Computed values

| Compound | Symmetry | System | Theory | Volume [Å³/atom] |
|---|---|---|---|---|
| Ge$_3$Sn | R3m, rhombohedral | +3% axial strain in the [11$\bar{2}$0] direction | GFN1-xTB (tight binding) | 26 |